Crystal  Symmetry  Method  Remark  Energy of mixing from Mn2Ni4Au2N and Mn2Co4Au2N in the I4/mmm structure [meV/atom]
Au2Ni3CoMn2N  Fmm2  optB88-vdW  doubtful: it includes the strain energy of another functional's geometry  4.838